First-principles data

Q: What does HSE06 give for Hg on Ge's site in rutile GeO2 (space group P42/mnm) (charge 0, spin 1, about D2h symmetry, nucleus: Ge with 6 O at 1.84 to 1.91 Å, 3.49 Å from the atom with the most spin, mean of 4 alike)?
A: The ⁷³Ge NQCC (eQV_zz/h) is 25.8 MHz, the asymmetry of the EFG tensor is 0.39, the ∫(ρ↑ − ρ↓) dV over the atom's Voronoi cell is 0.001 electrons, the s contribution to the site's PAW-sphere spin magnetisation is -0.001 electrons and the d-projected spin magnetization within the atom's PAW sphere is 0.002 electrons.

Task: estimate the HSE06 result for Ge on Al's site next to Ge on Al's site in wurtzite AlN (space group P63mc) (charge +1, spin 1/2, about Cs symmetry, nucleus: Ge with 4 N at 1.94 to 2.20 Å, part of the defect and with the most spin) (remark: this charge is never the stable one).
Answer: ⁷³Ge NQCC (eQV_zz/h) 12.7 MHz, asymmetry of the EFG tensor 0.74, ∫(ρ↑ − ρ↓) dV over the atom's Voronoi cell 0.300 electrons, s contribution to the site's PAW-sphere spin magnetisation 0.205 electrons and site-projected net spin of p character (PAW sphere) 0.051 electrons

Task: estimate the PBEsol on HSE06 geometries result for Ge on Zr's site next to La on Zr's site in monoclinic ZrO2 (space group P21/c) (charge 0, spin 1/2, about C1 symmetry, nucleus: Ge with 6 O at 1.87 to 2.03 Å, part of the defect, 2.92 Å from the atom with the most spin) (remark: a lower, rearranged state exists).
Answer: ⁷³Ge NQCC (eQV_zz/h) 5.59 MHz and ∫(ρ↑ − ρ↓) dV over the atom's Voronoi cell -0.003 electrons

Task: estimate the HSE06 result for the Fe_{Ga}-Ge_{Ga} complex in β-Ga2O3 (space group C2/m) (charge 0, spin 2, on the Ga site with 4 O at a mean 1.84 Å and the Ga site with 6 O at a mean 2.00 Å, about C1 symmetry, nucleus: Ge with 4 O at 1.73 to 1.78 Å, part of the defect, 3.32 Å from the atom with the most spin).
Answer: ⁷³Ge NQCC (eQV_zz/h) 27.3 MHz, asymmetry of the EFG tensor 0.50, ∫(ρ↑ − ρ↓) dV over the atom's Voronoi cell 0.003 electrons, site-projected net spin of p character (PAW sphere) 0.001 electrons and d-projected spin magnetization within the atom's PAW sphere 0.001 electrons